DFT results

interstitial C near the interface of SiO₂ on the polar faces of 4H-SiC, 0.6 Å into the amorphous SiO2 from interface 2, the C face, (000-1), of 4H-SiC against SiO2, bonded to 1 C + 2 O at charge +2, bonded to 1 C + 1 H + 1 O + 1 Si at charge -2 by r²SCAN (remark: one site in one model; shallow levels aren't counted; includes a wider rearrangement of the stack) → most stable defect charge state at the valence-band edge of 4H-SiC 2 e, equilibrium defect charge with EF aligned to the bottom of the conduction band of 4H-SiC 0.00 e